{"formula": "a-InGaZnO₄ at a low density of 5.24 g/cm³", "case": "O atom (of a hydroxyl; neighbours Ga at 1.96 Å (which has 5 O), Zn at 1.98 Å (4 O); H at 0.968 Å; 0.97 Å from the defect) at interstitial H (charge -1; as a hydroxyl; nearest metals Ga at 2.4 Å, Zn at 2.5 Å, Ga at 3.1 Å, Ga at 3.6 Å and Zn at 3.6 Å)", "xc": "LAK on r2SCAN geometries", "remark": "such values missed their lab check; a learned potential made the glass; it may ionize in a larger cell; metals trap two of the electrons, and in HSE06 such forms are almost never as stable as charge +1; includes a lasting rearrangement of the glass; the sign means little, as η is near 1", "¹⁷O quadrupole coupling constant (C_Q) [MHz]": -6.58, "electric field gradient asymmetry parameter": 0.87}